Computed values

With WC, we obtain for the (1 0 0) surface plane of HfSiO₄ (hafnium silicate) [P4̄2₁m] (9.0 Å film) an EA of 2.65 eV.
Calculations on the (101) surface of TiSb2 [I4/mcm] (8.8 Å film) with DFT-PBE yield a specific surface energy of 0.88 J/m^2.
Calculations on ordered Ta₀.₈Nb₀.₂C [R3̄m] with DFT (r2SCAN) yield an electronic DOS in a window of about ±0.4 eV centered on the Fermi energy of 0.323 states/eV per atom.
With RPBE, we obtain for HfPtS₂Te₂ [Pm] an electronic DOS in a window of about ±0.2 eV centered on the Fermi energy of 0.182 states/eV per atom.
With HSE06@PBE, we obtain for a sheet of 3R-WS2 [R3m] (3 layers) (remark: doubtful) an EA of 3.57 eV.
With hybrid DFT (HSE06), we obtain for the (0 1 0) surface plane of MgSiP₂ (magnesium silicon phosphide) [Pna2₁] (8.1 Å film) an ionization energy of 6.10 eV.
Calculations on CdGeCl6 [R3] with SevenNet-l3i5+D3(BJ) (machine-learned potential) yield a modulus of rigidity (Hill average) of 6.81 GPa, a Young's modulus (Voigt–Reuss–Hill average) of 17.55 GPa, a C11 of 36.35 GPa, a C12 of 19.01 GPa, a C13 of 3.57 GPa and a C33 of 16.50 GPa.
With rigid-ion Morse (force field), we obtain for ordered Al₂Sn₀.₅Ge₀.₅SiO₇ [Cm] a mean atomic volume of 10.7 Å³/atom.
Calculations on a substitutional phosphorus impurity at the sulfur site (next to 3 Mo) in ordered W₀.₅Mo₀.₅SSe [P3m1] (under -1.5% of biaxial strain in the (0001) plane, 1 in 8) with DFT (r2SCAN) (remark: doubtful: it includes the strain energy of another functional's geometry) yield an energy of substitution of 1.94 eV.
Calculations on AgInSSe [R3m] with DFT-PBEsol yield a mean atomic volume of 20.4 Å³/atom.
With HSE06@PBE, we obtain for Sn substituting for Ge (site 2 of 2) in GeSi4 [Cm] (1 in 6) a computed widest band gap in the vicinity of the Fermi level of 1.017 eV and a computed energy gap between occupied and unoccupied states of 1.017 eV. Measurements on Si0.8Ge0.2 (alloy, amorphous) find an optical gap of 1.62 eV (film, hydrogenated (a-Si1-xGex:H), glow discharge).
With DFT (r2SCAN), we obtain for AlMg₂O₆Ta [Fm3̄m] (remark: doubtful) a harmonic mean of the directional hole effective masses of 1.387 mₑ.
With DFT (LDA), we obtain for Ir₂NiSi₆ [Immm] a mean atomic volume of 14.3 Å³/atom.
With DFT-PBE, we obtain for a neutral vacancy on the boron sublattice in wurtzite boron phosphide (36-atom cell) an average nearest-neighbor outward relaxation at the defect site of 0.019 Å and a maximum host-atom displacement Δr_max of 0.035 Å.
With PBE0@PBE, we obtain for BaNa₂S₂ [P3̄m1] a computed widest band gap in the vicinity of the Fermi level of 4.661 eV and a computed energy gap between occupied and unoccupied states of 4.661 eV.
With hybrid DFT (HSE06), we obtain for a 2D sheet of ordered GeS₀.₂₅Se₀.₂₅Te₀.₅ [P2₁/m] (1 layer) an EA of 3.49 eV.